Computed values

## SeO2 (I4/m)
r²SCAN+rVV10 results
density: 1.72 g/cm³
energy above competing phases: 82 meV/atom
cohesive energy: 3.47 eV/atom
experiment: SeO2 (selenolite, P42/mbc): density = 4.162 g/cm³